Simulation summary

Mg(V<sub>0.125</sub>Al<sub>0.875</sub>)<sub>2</sub>O<sub>4</sub> in Fd-3m, chemically disordered alloy; HSE06 hybrid DFT; calculated band gap: 3.31 eV
Sb<sub>2</sub>Te<sub>5</sub> in C2/m, conduction-band electrons; r²SCAN + SOC (remark: The undoped crystal's own electrons and holes change the coefficient by 10 μV/K or more up to 10¹⁹ per cm³ at 600 K and up to 10¹⁹ at 900 K, and the second set's often at heavier doping and lower temperature too. Those values hang on the gap, and on giving electrons and holes the same relaxation time. r2SCAN usually makes a gap too narrow. HSE06 gives these bands a gap of 0.49 eV); Seebeck coefficient at 600 K (doping 1e+21 per cm³): -69 μV/K
ScCo<sub>4</sub>Si<sub>2</sub> in P4<sub>2</sub>/mnm; r2SCAN meta-GGA; spin wave stiffness: 515 meV Å²; exchange stiffness: 13 pJ/m
TaNiB2 in Pnma, holes; r²SCAN + SOC (remark: The undoped crystal's own electrons and holes change the coefficient by 10 μV/K or more up to 10²¹ per cm³ at 300 K, up to 10²¹ at 600 K and up to 10²¹ at 900 K, and the second set's often at heavier doping and lower temperature too. Those values hang on the overlap, and on giving electrons and holes the same relaxation time. r2SCAN can close a real gap. HSE06 gives these bands no gap); Seebeck coefficient at 900 K (doping 1e+18 per cm³): 2 μV/K; Seebeck coefficient at 900 K (doping 1e+19 per cm³): 2 μV/K; Seebeck coefficient at 900 K (doping 1e+20 per cm³): 2 μV/K; Seebeck coefficient at 900 K (doping 1e+21 per cm³): 5 μV/K
TlBa2SbO6 in Fm-3m; HSE06 + SOC; undoped Seebeck coefficient with scattering by density of states (600 K): -841 μV/K
GaVO4 in Cmcm, interstitial H; DD-RSH-CAM; transition level above valence band (+1/0): 3.22 eV; transition level below conduction band (+1/0): 3.10 eV
CrCo<sub>2</sub>Pt<sub>3</sub> in Cmmm; r²SCAN + SOC; orbital moments (spins along c, Cr): 0.018 μB
NiPdAu in Cmcm; r²SCAN + SOC; orbital moments (spins along c, Pd): 0.016 μB; orbital moments (spins along a, Pd): 0.016 μB
VPdPtAu in P4mm, Mössbauer hyperfine parameters of 197Au; r2SCAN meta-GGA; quadrupole splitting (Au): 0.70 mm/s; field gradient Vzz (Au): 6.55 ×10²¹ V/m²; field gradient's asymmetry (Au): 0.17
W<sub>6</sub>PCl<sub>17</sub> in C2; r²SCAN+U+rVV10; rms displacement at 298 K (W, a): 0.113 Å; rms displacement at 298 K (W, b): 0.114 Å; rms displacement at 298 K (W, c): 0.113 Å; rms displacement at 298 K (P, a): 0.099 Å; rms displacement at 298 K (P, b): 0.107 Å; rms displacement at 298 K (P, c): 0.107 Å
Ba<sub>2</sub>TiSnO<sub>6</sub> in Fm-3m, Fe substituting for Sn (FeSn); r²SCAN with HSE06 band edges (remark: further charges may be stable); unpaired electrons (charge 0): 4
ScCoNiSi<sub>2</sub> in I-4m2; r²SCAN + SOC; magnetic anisotropy constant: -0.17 MJ/m³; magnetic anisotropy energy: -0.073 meV per magnetic atom